crystal  system  theory  remark  result
short-circuited Ir(111)/Hf0.5Zr0.5O2(111)/Ir(111) capacitor with the film in the ferroelectric Pca2_1 phase  8 cation planes thick, ordered alloy, fcc Ir strained to fit the film, abrupt single-domain model, polarization counted from cubic fluorite, at the interface that the polarization points toward  r2SCAN+rVV10  not checked against measurements  2D density of O(film)···Ir(electrode) close contacts 6.6 per nm²; d_min(O_film–Ir_electrode) 2.03 Å; interatomic distance averaged over O(film)···Ir(electrode) contacts 2.08 Å; 2D density of Zr(film)···Ir(electrode) close contacts 15.5 per nm²; d_min(Zr_film–Ir_electrode) 2.88 Å; interatomic distance averaged over Zr(film)···Ir(electrode) contacts 3.31 Å
a shorted capacitor of polar (Pca21) HfO2 (001) between Ir(111) electrodes  8 cation planes thick, fcc Ir strained to fit the film, abrupt single-domain model, polarization counted from cubic fluorite, at the interface that the polarization points away from  r2SCAN+rVV10  not checked against measurements; the electrode is strained by up to 6.4%  2D density of O(film)···Ir(electrode) close contacts 7.6 per nm²; d_min(O_film–Ir_electrode) 1.98 Å; interatomic distance averaged over O(film)···Ir(electrode) contacts 1.98 Å; 2D density of Hf(film)···Ir(electrode) close contacts 22.9 per nm²; d_min(Hf_film–Ir_electrode) 3.43 Å; interatomic distance averaged over Hf(film)···Ir(electrode) contacts 3.54 Å